DFT-r2SCAN gives MgSc2O4 [Fd-3m] (no spin) a heat of formation of -3.56 eV atom⁻¹.
r2SCAN+U predicts that Cu2PtRuO5 [P-1] has a heat of formation of -0.82 eV atom⁻¹.
r2SCAN+rVV10 predicts that orthorhombic PbPtS3 (lead platinum sulfide) [Pnma, #62] has a heat of formation of -0.51 eV atom⁻¹.
DFT-r2SCAN gives BaNb2Co2As4 [Pmna] (no spin) a heat of formation of -0.61 eV atom⁻¹.
DFT-r2SCAN gives trigonal Sc2MoO6 (scandium molybdenum oxide) [P321, #150] a heat of formation of -3.07 eV atom⁻¹.
DFT-r2SCAN gives tetragonal BaZrP2 (barium zirconium phosphide) [P4/nmm, #129] a heat of formation of -1.35 eV atom⁻¹.
r2SCAN+rVV10 gives orthorhombic LaCr3As3 (lanthanum chromium arsenide) [Pnma, #62] a heat of formation of -0.60 eV atom⁻¹.
DFT-PBEsol predicts that ScTi4Mn2 [I4/mmm] has a heat of formation of -0.02 eV atom⁻¹.
DFT-r2SCAN predicts that orthorhombic BaTi18N18 (barium titanium nitride) [Cmmm, #65] (no spin) has a heat of formation of -1.82 eV atom⁻¹.
DFT-r2SCAN gives triclinic GdZrO4 (gadolinium zirconium oxide) [P-1, #2] a heat of formation of -3.37 eV atom⁻¹.
DFT-r2SCAN predicts that rock-salt NbC [Fm-3m] has a heat of formation of -0.64 eV atom⁻¹. In experiments on it, the formation enthalpy is -138.9 kJ/mol (298 K).
DFT-r2SCAN gives Nb3V2Te4 [P2/m] a heat of formation of -0.44 eV atom⁻¹.
DFT-r2SCAN gives trigonal intermetallic BaSc2Sn3 [P-3m1, #164] a heat of formation of -0.59 eV atom⁻¹.
r2SCAN+rVV10 predicts that orthorhombic Nb2SeS2 [C222_1, #20] has a heat of formation of -1.25 eV atom⁻¹.
DFT-r2SCAN predicts that Co4Pt4Ga [I4/mmm] has a heat of formation of -0.17 eV atom⁻¹.
DFT-r2SCAN gives triclinic Rb3K11(Se3)(PO4)4 [P1, #1] a heat of formation of -2.18 eV atom⁻¹.
DFT-r2SCAN gives Tl2Ba2GeSe5 [P-1] a heat of formation of -1.25 eV atom⁻¹.
r2SCAN+rVV10 predicts that monoclinic CuSc2Te2F4 [C2/m, #12] has a heat of formation of -2.77 eV atom⁻¹.
r2SCAN+U predicts that monoclinic Mn2TiTcO6 (manganese titanium technetium oxide) [Pc, #7] has a heat of formation of -2.33 eV atom⁻¹.
r2SCAN+rVV10 predicts that YPtAuCd [F-43m] has a heat of formation of -0.79 eV atom⁻¹.
DFT-r2SCAN gives hexagonal Mn3AlB (manganese aluminum boride) [P6_3/mmc, #194] a heat of formation of -0.18 eV atom⁻¹.
r2SCAN+U+rVV10 gives triclinic FeNb2O7 (iron niobium oxide) [P-1, #2] a heat of formation of -2.43 eV atom⁻¹.
DFT-r2SCAN predicts that monoclinic LiZr2S3 (lithium zirconium sulfide) [C2/m, #12] (no spin) has a heat of formation of -1.74 eV atom⁻¹.
r2SCAN+rVV10 gives triclinic La2AlSe5 (lanthanum aluminum selenide) [P1, #1] a heat of formation of -1.81 eV atom⁻¹.
r2SCAN+rVV10 gives monoclinic KAl2SbO6 [Cm, #8] a heat of formation of -2.60 eV atom⁻¹.
DFT-r2SCAN predicts that rhombohedral ZnBe3WN4 (zinc beryllium tungsten nitride) [R3m, #160] has a heat of formation of -0.83 eV atom⁻¹.
DFT-r2SCAN predicts that orthorhombic MnRuAs (manganese ruthenium arsenide) [Pnma, #62] has a heat of formation of -0.36 eV atom⁻¹.
DFT-r2SCAN gives orthorhombic intermetallic MoMnCo2 [Cmcm, #63] (no spin) a heat of formation of 0.32 eV atom⁻¹.
r2SCAN+rVV10 predicts that orthorhombic NiMnS2 (nickel manganese sulfide) [Pnnm, #58] has a heat of formation of -0.78 eV atom⁻¹.
r2SCAN+rVV10 predicts that monoclinic CoCu2GeAs3 [C2/m, #12] has a heat of formation of -0.07 eV atom⁻¹.
DFT-r2SCAN predicts that tetragonal intermetallic Mn2PdAl [I4/mmm, #139] has a heat of formation of -0.35 eV atom⁻¹.
r2SCAN+rVV10 gives trigonal AlSiTe3 [P-31m, #162] a heat of formation of -0.33 eV atom⁻¹.